Calculated properties

Nb migration by the interstitial mechanism in ZrB2 in P6/mmm was studied in RPBE on r2SCAN geometries (remark: not checked against measurements), where its migration barrier (within the (001) plane) equals 1.38 eV, its migration barrier (in all three dimensions) equals 1.57 eV, its energy of the true interstitial above the lowest form, where it takes a host atom's site equals 0.61 eV and its migration barrier as a true interstitial, never resting on a host atom's site equals 0.85 eV.

Within DFT-r2SCAN, As-site Se at the As core of the 90° Lomer dislocation in GaAs in F-43m (Burgers vector 1/2⟨110⟩, line along ⟨110⟩, glide plane (001), core structure: 5/7 ring, one defect per 16.0 Å of line) (remark: this method missed its lab check in Si; may be much too strong, as the cell's other dislocations add to the shear; the clean dislocation would itself be charged; includes the potential of a charged line, which depends on the cell; the crystal between the cell's cores is strongly sheared) is found to have a binding energy to the dislocation (positive if they attract, charge +1) of 0.04 eV.

a single Br atom inserted into amorphous WSi2 (average over structural realizations, fractional occupancy 0.5 at the lowest-energy site, at equilibrium in an ideal Br2 atmosphere) was studied in RPBE on rescaled r2SCAN geometries (remark: not checked against measurements; the glass itself settled at a site, which makes this unsure; a site's energy may be too low, if the glass itself settled; a most stable site has a host atom moved to another place, and a lower one may have been missed; a learned potential made the glass), where its log10 of the gas pressure in bar (25 °C) equals 70.0, its log10 of the gas pressure in bar (100 °C) equals 57.8 and its log10 of the gas pressure in bar (400 °C) equals 36.2.

Within r2SCAN+rVV10, Ge(110), with one H on each top Ge atom, after adsorbing 0.7 HF per nm² (1.36 nm² cell) (remark: a rebuilt layer, which a real surface needn't reach; this method missed its lab check on level shifts) is found to have a shift of the vacuum level from the unmodified surface (against the potential deep in the slab) of 0.43 eV.

Au on Hf's site in HfZrO4 in Pc (polar orthorhombic phase, Hf and Zr in alternate (001) planes, charge -2, spin 1/2, about C1 symmetry, nucleus: O with 2 Zr at 2.13 to 2.19 Å, 1 Hf at 2.20 Å and 1 Au at 2.22 Å, 2.22 Å from the atom with the most spin) was studied in DFT-HSE06, where its isotropic ¹⁷O hyperfine coupling a equals -62.3 MHz, its axial ¹⁷O hyperfine coupling b (A∥ = a + 2b) equals -14.4 MHz, its quadrupole coupling eQVzz/h of ¹⁷O equals -2.04 MHz, its field-gradient asymmetry η equals 0.67, its net spin on the atom (in its Voronoi cell) equals 0.088 electrons and its net s spin on the atom (in its PAW sphere) equals 0.008 electrons.

Pd2Lu7Te2 in Imm2 (geometry optimized at the r²SCAN level, axis convention a < c < b) was studied in DFT-PBEsol, where its ballistic conductance per area (across the (001) plane) equals 0.135 ×10¹⁵ S/m², its ballistic conductance per area (across the (100) plane) equals 0.449 ×10¹⁵ S/m², its ballistic conductance per area (across the (010) plane) equals 0.122 ×10¹⁵ S/m², its ballistic conductance per area (across the (110) plane) equals 0.436 ×10¹⁵ S/m², its ballistic conductance per area (across the (101) plane) equals 0.417 ×10¹⁵ S/m² and its ballistic conductance per area (across the (011) plane) equals 0.134 ×10¹⁵ S/m².

An ordered alloy with Li substituting for 1 of 16 W atoms in W in Im-3m (W15Li (Pm-3m), neutral cell, [100] uniaxial tension with lateral and shear stresses relaxed) was studied in RPBE (remark: not checked against measurements; earlier instabilities weren't tested), where its ideal tensile strength (first peak of the true stress) equals 24.1 GPa, its engineering tensile strain at the peak stress equals 15 % and its change in the ideal tensile strength from the pure host's equals -12.0 %.

A (110) slab of VC in Fm-3m (16.1 Å slab model cleaved along a stepped path, 4.14 Å by 5.86 Å cell, V atom 1.53 Å deeper than the atom nearest the vacuum) was studied in DFT-r2SCAN (remark: r2SCAN probably overstates the clean faces' magnetism; the slab has begun to turn into another phase), where its Bader charge equals 1.52 e and its shortest V-C distance equals 1.939 Å.

Within PBEsol ΔSCF on r2SCAN+rVV10 geometries, a surface Pt atom (bonded to 9 Pt, and to Ga of the adsorbate; level with the adsorbate-free surface's top heavy atom; one of 3 alike) beside the adsorbed product of the step GaMe3 → GaMe2* + Me* on clean Pt(111) surface (θ = 0.94 nm⁻²) (remark: its lab check passed, but had no case like this; the program warned about the relaxation's electronic state; the product may have lower forms) is found to have a core-level Pt 4f7/2 binding energy (from the Fermi level, calibrated to one measured line) of 70.86 eV and a core-level Pt 4f7/2 binding-energy shift (relative to the substrate's own line) of -0.20 eV.

Within DFT-r2SCAN, V_Ti⁰ in TaTiN2 in I4_1/amd (Ti chemical potential set to that of the pure element) (remark: not checked against measurements; the real crystal is probably full of vacancies, unlike this ideal one) is found to have a defect formation energy of 0.96 eV.

An ordered monolayer of the phosphonic acid C8H19O3P (R-PO(OH)2 → RPO3H* + H*, R = octyl, H* on a surface anion) on bare RuO2(110) (2.55 molecules per nm², 1 per cell) was studied in rev-vdW-DF2 (remark: this kind of calculation missed its lab check; r2SCAN+rVV10's magnetism here may be an artefact; such changes were mostly too negative; without spin, though the layer may be magnetic), where its change in work function on coating equals -0.73 eV.

The etch step (*Si)(*SiH)2SiCl + HF(g) → (*Si)(*SiH)SiClF + *SiH2 (HF breaking the Si-Si chain bond) on Si(110), with one H on each top Si atom (1.25 nm² cell) was studied in transition-state theory on HSE06-D3(BJ)//r2SCAN+rVV10 with a CCSD(T) cluster correction (remark: r2SCAN+rVV10 missed its lab check on barriers), where its log10 of the rate of crossing the barrier in s⁻¹ (from the gas at 1 Torr, per free site, 25 °C) equals -34.8, its log10 of the rate of crossing the barrier in s⁻¹ (from the gas at 1 Torr, per free site, 250 °C) equals -18.6, its log10 of the rate of crossing the barrier in s⁻¹ (from the gas at 1 Torr, per free site, 600 °C) equals -9.9 and its log10 of the rate constant of crossing the barrier in s⁻¹ (from the adsorbed state, 25 °C) equals -28.1.

Within DFT-r2SCAN, P on Si's site next to P on Si's site in β-Si3N4 in P63/m (net spin 1 μB at charge -1 and 0 μB at charge -2) (remark: it has rearranged away from the named sites; one charge is never the lowest (negative U); this method missed its lab check) is found to have a transition level above valence band (-1/-2) of 3.68 eV and a transition level below conduction band (-1/-2) of 1.31 eV.

An ordered monolayer of the silanetriol C8H20O3Si (O-H* + R-Si(OH)3 → O-Si(OH)2R* + H2O, R = octyl) on hydroxyl-covered m-HfO2(001) bearing 7.6 bridging OH/nm² (3.79 × 10¹⁴ molecules/cm², 1 per cell) was studied in optB88-vdW on rev-vdW-DF2 geometries (remark: not checked against measurements; the silanes aren't cross-linked), where its reaction energy per molecule (from the uncoated surface and the gas, negative if favourable) equals -2.03 eV.

a Si vacancy with added 4 H near the interface of Si4O5N2 on Si(001) (1.0 Å from interface 1 on the Si side) was studied in DFT-HSE06 (remark: one site in one model; not checked against measurements), where its passivation reaction energy (negative if exothermic) exchanging atoms with H2 molecules (Fermi level at mid-gap of Si) equals -2.65 eV.

H3O⁺-assisted Si–O bond scission by HF in the tin silicate cluster SiF3-OSn(OH)3 in water (3 extra explicit H2O, [preassociated etchant] = 1 M, associative mechanism) was studied in ωB97M-V/C-PCM//B3LYP-D4 (remark: this method missed its lab check; includes the metal's uptake of water; the metal may hold too few waters; forms with a further bridge, which can be much lower, were left out), where its Gibbs energy of the reactant complex relative to the separated reactants (25 °C) equals -65.6 kJ/mol, its Gibbs energy of the first transition state relative to the separated reactants (Si-F forms and H transfer, 25 °C) equals -40.5 kJ/mol, its Gibbs energy of the first intermediate relative to the separated reactants (adduct, 25 °C) equals -59.9 kJ/mol, its Gibbs energy of the second transition state relative to the separated reactants (H transfer, 25 °C) equals -37.2 kJ/mol, its Gibbs energy of the second intermediate relative to the separated reactants (adduct, 25 °C) equals -52.7 kJ/mol and its Gibbs energy of the third transition state relative to the separated reactants (Si-O forms, 25 °C) equals -47.0 kJ/mol.

Within r2SCAN+rVV10 on rescaled r2SCAN geometries, C at a vacancy trap on the O sublattice of IrO2 in P4_2/mnm (3 Ir and 1 O around C, counting O vacancy formation relative to pure O, C supplied by CH4 with loss of H2) (remark: not checked against measurements) is found to have a solution energy (without zero-point energy) of 4.31 eV and a solution energy (with zero-point energy from r2SCAN) of 3.77 eV.

Within DFT (LDA), CuGaP2Se6 (monolayer, CuInP2S6-type) (relaxed from polar initial geometry, dipole pointing upward) (remark: not checked against measurements; another form is lower than the polar one) is found to have a lattice constant of 6.213 Å, a thickness between its outer atomic planes of 3.36 Å, an out-of-plane 2D polarization (positive upward) of 2.93 pC/m and an electrostatic potential step (vacuum above minus below) of 0.330 V.

Within DFT-r2SCAN, heavily doped GaP (F-43m) with 1.56% substitution of P by Ge ([Ge] = 3.9×10²⁰ cm⁻³) (periodic dopants in charge state q = 0, undoped lattice parameters from r2SCAN, w/o SOC) (remark: the same calculation in HSE06 missed its lab check) is found to have a calculated change in the band gap on doping (between the host-like band edges) of -0.122 eV.

Within HSE06 on r2SCAN geometries, Se-doped InAlP2 (P4̅m2), 6.25% Se_P, 1.4×10²¹ cm⁻³ (chemically ordered alloy, periodic neutral impurities, r2SCAN lattice of the undoped host, spin-orbit coupling neglected) (remark: not checked against measurements) is found to have a band velocity relative to the undoped band's (corrected for the array's band folding, at the Fermi surface) of 1.05, a spectral weight kept by the unfolded band (at the Fermi surface) of 92 %, a share of the band on Se (at the Fermi surface) of 3.7 % and a share of the band on the replaced atom before doping (at the Fermi surface) of 2.2 %.

Within DFT-r2SCAN, Ti_Al in ordered Ga0.875Al0.125As in F-43m (alloy with ordered site occupancies) is found to have a distance from the Ti atom to its nearest neighbour, As (charge +1) of 2.49 Å, a displacement of the Ti atom from the lattice site (charge +1) of 0.05 Å, a distance from the Ti atom to its nearest neighbour, As (charge 0) of 2.51 Å, a displacement of the Ti atom from the lattice site (charge 0) of 0.04 Å, a distance from the Ti atom to its nearest neighbour, As (charge -1) of 2.51 Å and a displacement of the Ti atom from the lattice site (charge -1) of 0.01 Å.

the aqueous cleavage of the Ge-Ge bond of GeH-Ge at a corner of a ten-atom cage cut from germanium and capped with H, as on a (111) face (a cluster model of germanium) by water (+3 explicit H2O, pure H2O, direct, no adduct) was studied in ωB97M-V/C-PCM//B3LYP-D4 (remark: this method missed its lab check), where its Gibbs energy of the reactant complex relative to the separated reactants (25 °C) equals 30.9 kJ/mol, its Gibbs energy of the intermediate relative to the separated reactants (with the bond broken and a new group on the center, 25 °C) equals 159.9 kJ/mol, its Gibbs energy of the second transition state relative to the separated reactants (H transfer, 25 °C) equals 170.5 kJ/mol and its Gibbs energy of the product complex relative to the separated reactants (25 °C) equals 68.4 kJ/mol.

Mg diffusing along the Σ11 (113)[1-10] STGB of fcc Al was studied in DFT-PBEsol (remark: the same calculation in r2SCAN missed its lab check), where its segregation energy from its most stable site in bulk Al (negative if bound) equals -0.13 eV.

NO adsorbed on Ru(0001) precovered with 1.3 cod per nm² (1.59 nm² cell, cod: 1,5-cyclooctadiene) was studied in rev-vdW-DF2, where its net Bader charge on the adsorbate equals -0.75 e, its work function change on adsorption equals 0.16 eV and its highest harmonic wavenumber of the adsorbate equals 1340 cm-1.